First-principles data

According to RPBE, interstitial helium (He_i) diffusion in rock-salt ZrN (Fm-3m) (path: the lowest for long-range travel) (remark: not checked against measurements) has a diffusion energy barrier of 0.93 eV, a pressure derivative of the migration barrier, dE_m/dP of 2.8 Å³, a strain derivative of the migration barrier for biaxial strain in the (001) plane (tensile positive), minimum over orientations of -210 meV/%, a maximum ∂E_m/∂ε_biax over orientations, (001) plane, tensile strain positive of 9 meV/%, a smallest signed change in migration barrier per unit tensile strain over all orientations, uniaxial stress along [100] of -86 meV/% and an upper limit over orientations of the slope of hopping barrier versus tensile strain, uniaxial loading along [100] of 94 meV/%. At the DFT (r2SCAN) level, magnesium diffusing by the vacancy mechanism in hexagonal TaSi2 (tantalum silicide) (P6222) (replacing silicon, with a silicon-site vacancy as its partner) (remark: not checked against measurements; activation energies built on it missed their lab check) shows a migration barrier E_m (∥ [001]) of 1.03 eV, an upper-bound activation energy for migration in three dimensions of 1.43 eV and an energy of the highest solute–vacancy exchange transition state above the lowest-energy solute–vacancy pair of 0.51 eV. At the DFT (r2SCAN) level, interstitial bromine (Br_i) diffusion in corundum (Al2O3) (path: the lowest for long-range travel, charge -1) (remark: not checked against measurements) shows a diffusion energy barrier of 1.60 eV, a pressure derivative of the migration barrier, dE_m/dP of -2.5 Å³, a slope of migration energy vs. tensile biaxial strain in the (001) plane of 23 meV/%, a smallest signed change in migration barrier per unit tensile strain over all orientations, uniaxial stress along [100] of -15 meV/% and an upper limit over orientations of the slope of hopping barrier versus tensile strain, uniaxial loading along [100] of 41 meV/%. At the RPBE level, Hf–vacancy pair on the Si sublattice in tetragonal Hf2Si (hafnium silicide) (I4/mcm) (remark: the same calculation in r2SCAN missed its lab check on diffusion in compounds; a lower path may exist) shows a migration barrier in the basal plane of 5.45 eV and an activation enthalpy of diffusion perpendicular to c, ΔH_f + ΔH_m, at stoichiometry and 300 °C of 10.76 eV. At the RPBE on r²SCAN geometries level, cobalt diffusing by the vacancy mechanism in hexagonal WC (tungsten carbide) (P-6m2) (replacing carbon, with a carbon-site vacancy as its partner) (remark: not checked against measurements; activation energies built on it missed their lab check) shows an activation energy for migration within the (001) plane of 3.10 eV, an upper-bound activation energy for migration in three dimensions of 4.52 eV and an energy of the highest solute–vacancy exchange transition state above the lowest-energy solute–vacancy pair of 3.10 eV. At the RPBE level, surface V_Ru on RuAl(211) (CsCl prototype, Al/Ru termination) (non-reconstructed surface) (remark: the same calculation in r2SCAN missed its lab check on pure metals' adatoms; uses lower magnetic states in which it wasn't relaxed; this ideal face wouldn't be stable in equilibrium) shows an energy barrier to migration parallel to [01-1] of 1.91 eV and a migration energy perpendicular to [01-1] of 2.82 eV. According to DFT (PBEsol), Fe migration by the interstitial mechanism in InGaZnO4 (P2/m) (with its cations ordered, path: the lowest for long-range travel along one line, charge +3) (remark: not checked against measurements) has a diffusion energy barrier of 0.99 eV and a pressure derivative of the migration barrier, dE_m/dP of 0.2 Å³. According to DFT (PBEsol), diffusion of the Cr_Ni-Va_Ni complex in MnP-type NiSi (Pnma) (path: the lowest for long-range travel along one line) (remark: not checked against measurements) has a diffusion energy barrier of 2.30 eV.